DFT results

crystal, space group, system, method, result
In4P2BiSb, "Pmm2, no. 25", -, PBEsol, V/N 30 A^3/atom
MgGeF6, "P-31c, no. 163", -, SevenNet-0 (machine-learned potential), E_f -2.8 eV per atom
ordered La2Si0.5Ge0.5Br2, "P2/m, no. 10", +3.6% shear strain between [100] and [010], HSE06+D3, calculated bandgap energy 0.6 eV
Pd4RuFe5, "Cmmm, no. 65", -, PBEsol, V/N 13 A^3/atom